First-principles data

DFT (PBE) predicts that a (010)-oriented surface of As1 Nb2 P1 (Pc, no. 7) (film thickness 4.8 Å) (remark: doubtful: it includes the strain energy of another functional's geometry) has a surface formation energy of 1.60 J/m^2.
DFT (PBE) predicts that a (100)-oriented surface of sodium yttrium zinc nitride NaYZnN$_2$ (I4mm, no. 107) (film thickness 5.3 Å) has a surface formation energy of 1.30 J/m^2.
PET-MAD-S 1.6 (machine-learned potential) predicts that a (110)-oriented surface of intermetallic TaVRu$_2$ (P4/mmm, no. 123) (film thickness 6.2 Å) has a surface formation energy of 2.91 J/m^2.
AM05 gives the (100) surface of CdZn2S2Se (Imm2) (5.9 Å film) (remark: doubtful: it includes the strain energy of another functional's geometry) a surface formation energy of 0.44 J/m^2.
optB88-vdW gives a (11$\bar{2}$0)-oriented surface of Au1 Cu3 O1 S1 (R3m, no. 160) (film thickness 6.6 Å) (remark: doubtful: it includes the strain energy of another functional's geometry) a surface formation energy of 0.61 J/m^2.
MACE-MPA-0 (machine-learned potential) predicts that the (010) surface of TaW (Cmmm) (9.3 Å film) has a surface formation energy of 2.77 J/m^2.
DFT (PBEsol) gives a (110)-oriented surface of tantalum tungsten oxide TaWO$_4$ (I4$_1$md, no. 109) (film thickness 7.4 Å) a surface formation energy of 1.50 J/m^2.
DFT (PBE) gives a (010)-oriented surface of intermetallic Ag$_3$CuSn$_2$ (Immm, no. 71) (film thickness 6.3 Å) (remark: doubtful: it includes the strain energy of another functional's geometry) a surface formation energy of 0.75 J/m^2.
SevenNet-l3i5 (machine-learned potential) gives a (110)-oriented surface of intermetallic TiMoCoAu (P4mm, no. 99) (film thickness 6.7 Å) a surface formation energy of 1.59 J/m^2.
DFT-LDA gives a (010)-oriented surface of intermetallic FePdNi (Imm2, no. 44) (film thickness 8.8 Å) (remark: doubtful: it includes the strain energy of another functional's geometry) a surface formation energy of 2.71 J/m^2.
PET-MAD-S 1.6 (machine-learned potential) gives a (110)-oriented surface of HfSiO$_4$ (hafnium(IV) silicate) (I4$_1$/amd, no. 141) (film thickness 7.0 Å) a surface formation energy of 1.53 J/m^2.
PET-OMAD-S+D3(BJ) (machine-learned potential) predicts that the (11-20) surface of CdHg2S3 (P3m1) (6.3 Å film) has a surface formation energy of 0.56 J/m^2.
DFT (PBEsol) gives a (0001)-oriented surface of alpha2-trititanium aluminide (film thickness 4.6 Å) a surface formation energy of 2.10 J/m^2.
DFT-LDA gives a (11$\bar{2}$0)-oriented surface of mercury gallium aluminum oxide HgGaAlO$_4$ (R3m, no. 160) (film thickness 4.7 Å) (remark: doubtful: it includes the strain energy of another functional's geometry) a surface formation energy of 1.04 J/m^2.
DFT-LDA predicts that a (110)-oriented surface of intermetallic RuCuAl$_2$ (P4/mmm, no. 123) (film thickness 4.3 Å) (remark: doubtful: it includes the strain energy of another functional's geometry) has a surface formation energy of 2.23 J/m^2.
MACE-MPA-0 (machine-learned potential) predicts that a (11$\bar{2}$0)-oriented surface of intermetallic BaAg$_2$Ga (R$\bar{3}$m, no. 166) (film thickness 6.9 Å) has a surface formation energy of 0.57 J/m^2.